Simulation summary

Hf2Mn4Si5 (space group Ibam) by r2SCAN => formation energy -0.56 eV/atom